First-principles data

| crystal | symmetry | case | functional | remark | result | experiment |
|---|---|---|---|---|---|---|
| Cd2GeSiSr2 | P4mm | - | mBEEF | - | E_form -0.40 eV atom⁻¹ | - |
| O8Ta2W | Cm | (001) in-plane biaxial strain of +2.25% | HSE06 | - | wavenumber of the lowest-lying optical phonon at the Brillouin zone centre (negative if imaginary) -340.9 cm^-1 | - |
| BrHSTl2 | P4mm | constrained to the Tl2HSI lattice | r2SCAN | - | wavenumber of the lowest-lying optical phonon at the Brillouin zone centre (negative if imaginary) -46.83 cm^-1; average high-frequency dielectric constant 4.867; directionally averaged long-wavelength refractive index 2.206 | - |
| Ga4O8Sn | C2/m | - | MACE-MPA-0 (machine-learned potential) | - | wavenumber of the lowest-lying optical phonon at the Brillouin zone centre (negative if imaginary) 95.29 cm^-1 | - |
| δ′-NNb | - | uniaxial [1-100] strain of -0.75% | HISS | - | calculated band gap E_g 0.00 eV | unstrained NNb (phase not stated): band gap 0 eV (a metal, no gap) |
| AsGe4P3 | I4mm | - | SevenNet-0 (machine-learned potential) | - | second-order elastic constant C44 5.01 GPa; maximum zone-centre phonon frequency ω_max of the modelled cell 302.1 cm^-1; ΔH_mix relative to GeP (I4mm) and GeAs (I4mm) -1.395 meV/atom; VRH Poisson's ratio 0.375; longitudinal wave velocity of the polycrystalline aggregate 4.343 km/s; polycrystalline shear wave velocity 1.945 km/s | - |
| TiSiO4 | F-43m | - | r2SCAN | - | mean atomic volume 20.5 Å^3/atom | - |
| CuP2SbTi2 | Pmm2 | - | PBEsol | - | mean atomic volume 15.6 Å^3/atom | - |
| CsH2IS | Pmma | - | DSH | - | calculated band gap E_g 6.56 eV | - |
| BrH3Si | Cmc2_1 | pressure: 3 GPa | HSE06+D3 | - | calculated band gap E_g 5.62 eV | - |
| Al4Ga2N3P3 | Cm | - | HSE06+D3(BJ) | - | E_form -0.59 eV atom⁻¹ | - |
| AsTe2Tl | R3m | - | vdW-DF3-opt1 | - | mean atomic volume 30.3 Å^3/atom | - |
| WSiC2 | Pmc21 | - | r2SCAN | - | calculated band gap E_g 0.00 eV | - |
| BaNbO6Ta | Cm | - | r2SCAN+D3(BJ) | - | CBM effective mass 1.32 m_0 | - |
| Ag5Ca | F-43m | - | r2SCAN | - | density ρ 8.061 g/cm3; avg. NN distance r_NN 2.916 angstrom; cell parameter a 7.816 angstrom; mean Ag–neighbor distance (6 nearest neighbors) 2.858 angstrom | - |
| LiYLuF7 | Amm2 | - | PBEsol | without LO-TO splitting | ω_max(Γ) 524 cm^-1 | - |